{"formula": "YMgRh", "sg": "P-62m", "xc": "r2SCAN meta-GGA", "formation enthalpy [eV per atom]": -0.66}
{"formula": "MgAl2Se4", "sg": "R-3m", "xc": "r²SCAN+rVV10", "aluminum 3p occupation number per atom": 1.6, "selenium 4p occupation number per atom": 4.8, "band center ε_4p − E_VBM of occupied Se states [eV]": -2.82}
{"formula": "Ba2InSbAs", "sg": "P21/m", "xc": "r²SCAN+rVV10", "reflectivity (450 nm) [%]": 37, "reflectivity (550 nm) [%]": 35, "reflectivity (633 nm) [%]": 37, "reflectivity (650 nm) [%]": 37}
{"formula": "La7GaBi2N2", "sg": "I4/mmm", "xc": "r²SCAN+rVV10", "nitrogen 2p occupation number per atom": 3.8, "occupied N 2p band centre relative to EF [eV]": -3.39}
{"formula": "MnNiPt6", "sg": "P4/mmm", "xc": "r2SCAN meta-GGA", "maximum integrated spin magnetization within an atomic sphere [Bohr magnetons]": 4.08}
{"formula": "Sr3Lu2O5Br2", "sg": "I4/mmm", "xc": "HSE06 hybrid DFT", "computed bandgap energy [eV]": 4.85}
{"formula": "Th2N2S", "sg": "P-3m1", "xc": "r²SCAN with spin–orbit coupling", "r2SCAN band gap with spin-orbit coupling [eV]": 1.68}
{"formula": "Ce6Mg23P", "sg": "Fm-3m", "xc": "r2SCAN meta-GGA", "λ_dip (reflectance) [nm]": 530, "dip reflectance [%]": 58}